Calculated properties

WC gives Ba4SeTe3 (Pmmm, no. 47) a calculated direct gap E_g,dir of 1.575 eV.